First-principles data

## Sc3TiN4 (P2/c, monoclinic), using the Sc3CrN4 cell parameters
PBEsol results
average DOS within approximately ±0.4 eV of the Fermi level: 0.203 states/eV per atom

## SnGe3Se3Te (Pm, monoclinic), applied [010]–[100] shear of +3.38%
GLLB-SC results
hole conductivity effective mass (directional harmonic mean): 0.439 m0

## Ca3GeO (Imma, orthorhombic), +2% uniaxial strain parallel to [100]
r²SCAN+D3(BJ)-ATM results
E(ε) − E(0): 3.231 meV atom⁻¹
σ (uniaxial, tension positive): 2.489 GPa

## A15 V3Si (Pm-3n, cubic), -0.75% uniaxial strain parallel to [111]
vdW-DF2 results
average DOS within approximately ±0.2 eV of the Fermi level: 1.636 states/eV per atom
E(ε) − E(0): 0.290 meV atom⁻¹
σ (uniaxial, tension positive): -1.017 GPa

## V3Mn4Si (R-3m)
MVS results
remark: doubtful
total magnetic moment per atom: 0.48 μ_B/atom

## FrLiHgTe2 (I-4m2, tetragonal)
PBEsol results
optical extinction coefficient at a wavelength of 193 nm: 1.923

## SrCrPO2 (P4/mmm, tetragonal), at 4 gigapascals
PET-OMat-S (machine-learned potential) results
mean atomic volume: 14.9 Å³/atom

## IrCo5Ag2 (Amm2, orthorhombic), +0.5% uniaxial strain parallel to [001]
HISS results
total magnetic moment per atom: 1.35 μ_B/atom

## Ti8Ir3Ag (P4/mmm, tetragonal)
HSE06 results
calculated E_g: 0.00 eV

## MnGaGe (P4/nmm, tetragonal), biaxially strained by -1% in the (001) plane
PBEsol results
total magnetic moment per atom: 0.57 μ_B/atom
measured: unstrained MnGaGe (Cu2Sb type, P4/nmm): saturation moment per atom 0.553 μB

## MgAlInHfO6 (R3, rhombohedral)
PBEsol results
remark: doubtful: two programs disagree under PBEsol
hole conductivity effective mass (directional harmonic mean): 2.929 m0

## Ag2UO4 (I4/mmm, tetragonal)
revTPSS results
m_e*: 0.41 m0

## InAlO3 (R3c, rhombohedral), -1.5% (0001) biaxial strain, out-of-plane dimension fixed
SCAN results
calculated E_g: 3.25 eV

## Ta4Co3Ir3Al6 (Fmm2, orthorhombic), Fmm2 configuration, 75% heteroatomic pairs
PBEsol results
mean atomic volume: 14.2 Å³/atom

## VZnHgGa (Amm2, orthorhombic)
r²SCAN+rVV10 results
remark: doubtful: it includes the strain energy of another functional's geometry
relative energy vs. Pmmm ordering: 3.647 meV atom⁻¹

## NbRu (P4/nmm, tetragonal)
HSE06 results
calculated E_g: 0.00 eV

## Mn2SeTe (Cm)
PBEsol+U results
total magnetic moment per atom: 0.00 μ_B/atom

## PbCdSnS3 (P3m1, trigonal)
r2SCAN results
mean atomic volume: 23.8 Å³/atom

## Nb5MnPt4 (P4/mmm, tetragonal), using the Nb5MnRh4 cell parameters
HISS results
average DOS within approximately ±0.2 eV of the Fermi level: 0.518 states/eV per atom

## RuNi3Co2 (P3m1, trigonal)
PET-OMat-S (machine-learned potential) results
remark: without LO-TO splitting
highest Γ-point phonon frequency: 281 1/cm

## Lu2CCl2 (R-3m), at 2 GPa
rev-vdW-DF2 results
calculated lowest direct bandgap: 0.940 eV

## K2BaPtO4 (I-4m2)
SCAN results
mean atomic volume: 17.2 Å³/atom

## ZnIn4As4S (R3m, rhombohedral), using the ZnGa4As4S cell parameters
EV93 results
calculated E_g: 0.74 eV

## SiO2 (I41/amd, tetragonal), -1% uniaxial strain parallel to [100]
MACE-MPA-0 (machine-learned potential) results
E(ε) − E(0): 0.723 meV atom⁻¹
σ (uniaxial, tension positive): -1.122 GPa

## FeP (I4/mmm)
LDA+U results
average DOS within approximately ±0.4 eV of the Fermi level: 0.699 states/eV per atom
highest spin magnetic moment among all atomic sites: 3.213 Bohr magnetons
measured: FeP (MnP type, Pnma): ordered moment 0.41 μB (for Fe, double-helix order)

## Mg4ZnCdO6 (C2, monoclinic), +1% uniaxial strain parallel to [010]
LDA+U results
calculated lowest direct bandgap: 2.589 eV

## TiNi4Au (F-43m, cubic), at 5 gigapascals
SCAN results
average DOS within approximately ±0.2 eV of the Fermi level: 0.598 states/eV per atom

## C4Cl3CoO4Pb (R3), on the lattice of C4Cl3CoO4Ge
rVV10 results
m_e*: 1.77 m0

## ordered Sn0.75Si0.25 (Imm2, orthorhombic)
r2SCAN results
lattice parameter a: 4.434 angstrom
unit cell dimension b: 14.57 angstrom
cell length c: 7.683 angstrom
crystallographic density D_x: 5.141 g cm⁻³
average nearest-neighbor distance ⟨d_NN⟩: 2.632 angstrom
shortest Sn–neighbor distance in the first coordination shell: 2.644 angstrom

## Al7N2P3As2 (R3m, rhombohedral)
HSE06 results
calculated E_g: 0.33 eV

## KNaPuCl6 (Cm)
r2SCAN results
remark: doubtful
m_e*: 4.21 m0

## MoFeB2 (Pnma)
r2SCAN results
average DOS within approximately ±0.4 eV of the Fermi level: 0.507 states/eV per atom